DFT results

1. F_O in amorphous In-Ga-Zn-O (In:Ga:Zn = 5:1:6): DD-PBE0 (remark: a learned potential made the glass; not checked against measurements) O vacancy filling energy standard deviation across sites (½F2 as the source, initial charge 0, final charge +1, Fermi energy at the CBM) 0.49 eV